Q: What does r2SCAN with HSE06 band edges give for a substitutional iron impurity at the tin site (Fe_Sn) in tetragonal SnIn2ZnP4 [I-42m]?
A: The E(0/−) - E_VBM is 0.29 eV, the E_CBM - E(0/−) is 1.17 eV, the E(−/2−) - E_VBM is 1.40 eV and the E_CBM - E(−/2−) is 0.06 eV.

Task: estimate the DD-RSH-CAM result for the oxygen self-interstitial (O_i) in trigonal CaAs2O6 [P-31m].
Answer: E(+/0) - E_VBM 3.21 eV, E_CBM - E(+/0) 4.46 eV, E(0/2−) - E_VBM 6.43 eV and E_CBM - E(0/2−) 1.25 eV

Task: estimate the r2SCAN with HSE06 band edges result for the calcium self-interstitial (Ca_i) in orthorhombic Ca3SiO [Imma] (remark: further charges may be stable).
Answer: E(2+/+) - E_VBM 0.58 eV, E_CBM - E(2+/+) 0.01 eV, E(+/0) - E_VBM 0.59 eV and E_CBM - E(+/0) 0.00 eV

Task: estimate the hybrid DFT (HSE06) result for the zirconium self-interstitial (Zr_i) in triclinic ZrHfO4 [P-1] (remark: further charges may be stable).
Answer: E(+/0) - E_VBM 4.79 eV and E_CBM - E(+/0) 0.64 eV

Q: What does DD-RSH-CAM give for a substitutional lithium impurity at the calcium site (Li_Ca) in monoclinic C12H16CaK2N12O16 [C2/m] (remark: further charges may be stable)?
A: The E(0/−) - E_VBM is 2.06 eV and the E_CBM - E(0/−) is 6.72 eV.

Task: estimate the DD-RSH-CAM result for O vacancy in WSb2O6 [P-1] (site 2i at 0.31 0.12 0.44) (remark: further charges may be stable).
Answer: E(2+/0) - E_VBM 2.56 eV and E_CBM - E(2+/0) 0.41 eV

Task: estimate the DD-RSH-CAM result for the aluminum self-interstitial (Al_i) in Al2CaO4-II.
Answer: E(3+/+) - E_VBM 6.31 eV and E_CBM - E(3+/+) 2.23 eV

Task: estimate the hybrid DFT (HSE06) result for Bi on Cu's site in BiCuOSe [P4/nmm] (remark: further charges may be stable).
Answer: E(2+/+) - E_VBM 1.13 eV, E_CBM - E(2+/+) 0.00 eV, E(+/0) - E_VBM 1.13 eV and E_CBM - E(+/0) 0.00 eV

Q: What does r2SCAN+rVV10 with HSE06 band edges give for a substitutional tellurium impurity at the bismuth site (Te_Bi) in cubic BiPdLa [F-43m]?
A: The E(+/0) - E_VBM is 0.46 eV and the E_CBM - E(+/0) is 0.01 eV.

Q: What does hybrid DFT (HSE06) give for a substitutional oxygen impurity at the nitrogen site (O_N) in β-Si3N4 (remark: the host may rearrange around O_N(-1); the host may rearrange around O_N(-3); some electrons of O_N(-3) may be the host's own)?
A: The E(−/3−) - E_VBM is 5.18 eV and the E_CBM - E(−/3−) is 0.59 eV.

Q: What does DD-RSH-CAM give for a substitutional fluorine impurity at the tellurium site (F_Te) in tetragonal Zn2TeSe [P-4m2]?
A: The E(+/−) - E_VBM is 1.58 eV and the E_CBM - E(+/−) is 0.85 eV.

Task: estimate the hybrid DFT (HSE06) result for a substitutional sulfur impurity at the bromine site (S_Br) in monoclinic Rb2OHBr [P2_1/m].
Answer: E(+/0) - E_VBM 0.78 eV, E_CBM - E(+/0) 4.27 eV, E(0/−) - E_VBM 2.49 eV and E_CBM - E(0/−) 2.56 eV

Q: What does hybrid DFT (HSE06) give for a substitutional fluorine impurity at the tellurium site (F_Te) in monoclinic InAgTeSe [Cc]?
A: The E(+/0) - E_VBM is 0.91 eV and the E_CBM - E(+/0) is 0.01 eV.

Task: estimate the hybrid DFT (HSE06) result for a substitutional promethium impurity at the potassium site (Pm_K) in monoclinic K4B10O19H4 [C2/c] (Wyckoff position 8f (0.22, 0.39, 0.35)) (remark: 4f levels left out).
Answer: E(2+/+) - E_VBM 4.10 eV, E_CBM - E(2+/+) 2.91 eV, E(+/0) - E_VBM 5.08 eV, E_CBM - E(+/0) 1.93 eV, E(0/−) - E_VBM 5.82 eV and E_CBM - E(0/−) 1.19 eV

Task: estimate the r2SCAN with HSE06 band edges result for a hydrogen interstitial (H_i) in orthorhombic LaS2.
Answer: E(+/0) - E_VBM 1.29 eV and E_CBM - E(+/0) 0.02 eV

Task: estimate the r2SCAN+rVV10 with HSE06 band edges result for a substitutional tantalum impurity at the tungsten site (Ta_W) in tetragonal WOF4 [I4] (remark: further charges may be stable).
Answer: E(0/−) - E_VBM 2.60 eV and E_CBM - E(0/−) 3.68 eV